Calculated properties

Q: What does r2SCAN+rVV10 give for the 8-formula-unit BaTiO3 perovskite supercell with 1 Ga substituted for Ti and 1 F for O (most stable of the configurations tested, unstressed, monoclinic Cm) (remark: not checked against measurements)?
A: The maximum displacement of oxygen atoms from their ideal sites is 0.06 Å and the maximum displacement of fluorine atoms from their ideal sites is 0.04 Å.

Q: What does rev-vdW-DF2//r2SCAN+rVV10 give for H2 adsorbed on model native oxide of W: a-WO3, 4.1 OH nm⁻² (1.46 nm² supercell) (remark: not checked against measurements; one patch of a glass that a learned potential made)?
A: The non-dissociative adsorption energy (negative if bound) is -0.09 eV.

Task: estimate the RPBE//r2SCAN+rVV10 result for the reaction HfCl* + F* + SiCl4(g) → HfCl2* + SiFCl3(g) at a top Hf atom (originally bonded to 6 F) on a-HfOF2 (1.39 nm² surface cell) (remark: not checked against measurements; one site of one small amorphous model).
Answer: reaction energy of the ligand's uptake 0.23 eV

Q: What does LAK on r2SCAN geometries give for an O atom (bonded to 4 In at 2.15 to 2.30 Å) in amorphous In-Ga-Zn oxide (In:Ga:Zn = 4:2:3) (defect-free, quenched sample 6) (remark: such values missed their lab check; a learned potential made the glass)?
A: The ¹⁷O quadrupole coupling C_Q (eQV_zz/h) is 2.18 MHz.

Q: What does r2SCAN+rVV10//rev-vdW-DF2 give for Ti(N(CH3)2) adsorbed on Al-terminated γ-TiAl(110) (remark: the same calculation in rev-vdW-DF2 missed its lab check; the energy of spin polarization is rev-vdW-DF2's; the slab's lower magnetic state isn't used)?
A: The formation energy (reference phases: Ti(s), CH4(g), NH3(g), H2(g)) is 1.05 eV.

Q: What does HSE06 on r2SCAN geometries give for a Zn atom (bonded to 4 O; 3.48 Å from the defect) at an O vacancy holding one H (charge -1; as H on metal; the missing O was bonded to 1 In and 3 Zn; nearest metals Zn at 1.7 Å, Zn at 1.9 Å, Zn at 2.6 Å, In at 3.1 Å and Ga at 3.3 Å) in amorphous InGaZnO4 (remark: such values missed their lab check; a learned potential made the glass; metals trap two of the electrons, and in HSE06 such forms are almost never as stable as charge +1)?
A: The C_Q(⁶⁷Zn) is 20.4 MHz.

Q: What does rev-vdW-DF2//r2SCAN+rVV10 give for isopropanol adsorbed on amorphous HfO2 with 6.7 OH/nm² (1.19 nm² supercell) (remark: not checked against measurements; one patch of a glass that a learned potential made)?
A: The non-dissociative adsorption energy (negative if bound) is -1.05 eV.

Q: What does optB88-vdW//rev-vdW-DF2 give for the reaction Al(CH3CH(CH2)CH3)(iPr-amd)* → Al(CH3CH(CH2)CH3)* + iPr-amd* on Al/Co-terminated CoAl(110) (iPr-amd: N,N'-diisopropylacetamidinate) (remark: the same calculation in rev-vdW-DF2 missed its lab check)?
A: The forward activation barrier from the adsorbed reactant is 0.63 eV.

Q: What does RPBE give for a single Ru adatom on Ru(0001), with a quarter layer of O in hcp hollows (2×2) (including reactions with the surface) (remark: the same calculation in r2SCAN+rVV10 missed its lab check; it reacts with the surface, and a lower structure may well be missing)?
A: The energy required to remove the adatom from the surface to vacuum as a free atom is 3.56 eV.

Q: What does r2SCAN+rVV10 give for Co5 cluster on Rh(111) (unreacted on the surface) (remark: this method missed its lab check; the slab's magnetism may be an artefact)?
A: The energy of the heaped or upright form less the flat-lying form is 1.01 eV.

Q: What does a mean-field microkinetic model on r2SCAN+rVV10//rev-vdW-DF2 (worse than guessing on published processes) give for thermal atomic layer deposition of TiSi2 on the Si-terminated (111) surface of C54-TiSi2 by sequential exposure to TiBr4, Si2Cl6 and H2 (doses: 10 Pa for 2 s then 100 Pa for 10 s then 100 Pa for 10 s, with 5 s purges) (remark: this model missed its lab check; saturation is unsure, as dense layers rebuild the surface; etching; that may be false, as this functional puts deposition too far uphill)?
A: The net growth per cycle (GPC) of Si at 400 °C is -1.0 atoms/nm² and the net growth per cycle (GPC) of Ti at 400 °C is -0.50 atoms/nm².

Task: estimate the HSE06 ΔSCF result for a Ga atom (bonded to 4 N at 1.94 to 1.96 Å; 3.4 Å from the defect's centre; 1.6 Å into the Al0.25Ga0.75N from the interface at the Ga face (0001) of GaN) at interstitial H (charge +1; 2.7 Å into the Al0.25Ga0.75N from the interface at the Ga face (0001) of GaN) in a stack of fully strained Al0.25Ga0.75N epilayer on GaN(0001) (remark: atoms' shifts narrowly missed their lab check; one small model of the interface; the alloy is an ordered stand-in).
Answer: Ga 2p core-level shift relative to the same atom in the defect-free structure 0.32 eV

Q: What does r2SCAN+rVV10 give for an inhibitor layer of 2,2,6,6-tetramethyl-3,5-heptanedione (enol) (bound by Hthd + NH2* → C11H19O2* + NH3) on a-Si3N4 with 4.3 NH2/nm² and 4.3 NH/nm² (1.16 nm² supercell) (remark: this method missed its lab check on layers' densities and losses; one patch of a glass that a learned potential made; the slab has a lower form; this layer may not form)?
A: The saturation coverage θ_sat (filled until no sites remain or further molecules gain over 0.6 eV less than the first) is 1.7 molecules per nm².

Task: estimate the LDA result for ZrO2:Ce (Pca2₁, Ce on 18.8% of cation sites) (unstressed, disorder represented by a single Zr26Ce6O64 quasirandom cell).
Answer: tr(ε^S)/3 (static, relative) 32.1, ε11^S (static, a = long axis) 24.2, εb at fixed strain (static) 30.2 and ε33^S (static, polar axis c) 41.7

Q: What does rev-vdW-DF2 give for SiH2N(CH3)2* decomposition to N(CH3)2* + SiH2* on an Si-terminated MnP-type RhSi(011) slab with axes labelled so that b < a < c?
A: The r(N···Si) of the scissile bond in the transition structure is 2.64 Å, the ν_imag of the transition state (magnitude, slab frozen) is 132 cm-1, the net Bader charge of the adsorbate at the transition state is -0.14 e and the change in forward activation energy on including zero-point energy is -0.04 eV.

Q: What does TASK give for MnP-type IrSi in Pnma (remark: not checked against measurements; the lattice has imaginary phonons at 295 K in one or more functionals)?
A: The ballistic conductance per unit area across the (111) plane is 0.582 ×10¹⁵ S/m² and the ⟨G/A⟩ in the ballistic limit, averaged over all plane normals is 0.445 ×10¹⁵ S/m².